Calculated properties

HSE run on Ti vacancy in a stack of monoclinic HfO2(010) between TiN(001) electrodes with 7.5 more O per nm², 4.4 Å inside the electrode from interface 1, at a site bonded to 6 N, 9.4×10¹³ per cm² (remark: one site in one model; far spins add noise; a hybrid's energy for a metal is a doubtful reference; not checked against measurements) finished: E_f at the electrode's Fermi level vs. hcp Ti = 3.56 eV
HSE run on Ti replacing Al in the TiN(001) / a-Al2O3 / TiN(001) stack with 5.2 O atoms per nm² in excess, 9.4 Å from the electrode's outer plane at interface 1, in the amorphous Al2O3, at a site bonded to 4 O, 8.6×10¹³ per cm² (remark: one site in one model; includes a wider rearrangement of the stack; a lone defect's would differ; a hybrid's energy for a metal is a doubtful reference; not checked against measurements) finished: formation energy at the electrode's Fermi level (against hcp Ti and fcc Al) = 0.17 eV
LAK run on titanium on the hafnium site in an amorphous HfO2/amorphous SiO2 stack between TiN(001) electrodes with 1.7 excess oxygen atoms per nm², 11.4 Å from the electrode's outer plane at interface 1 (with the amorphous HfO2) and 0.8 Å from the boundary between the oxides, in the amorphous HfO2, at a site bonded to 6 O, 8.6×10¹³ per cm² (remark: one site in one model; includes a wider rearrangement of the stack; not checked against measurements) finished: formation energy at the electrode Fermi level, referenced to hcp Ti and hcp Hf = 0.28 eV
GGA-PBEsol run on Si replacing Ta in the TiN(001) / a-Ta2O5 / TiN(001) stack with 5.2 O atoms per nm² in excess, 2.7 Å from the electrode's outer plane at interface 1, at a site bonded to 1 N + 6 O, 8.6×10¹³ per cm² (remark: one site in one model; not checked against measurements) finished: formation energy at the electrode's Fermi level (against Si and bcc Ta) = 1.70 eV
LAK run on interstitial O in a stack of monoclinic HfO2(010) between Mo(110) electrodes, 3.5 Å from the electrode's outer plane at interface 1, in the monoclinic HfO2, 9.4×10¹³ per cm² (remark: one site in one model; the defect moves or rebonds away from this site; only one void was searched; not checked against measurements) finished: formation energy at the metal gate Fermi level, chemical potential from O2 molecules = -4.64 eV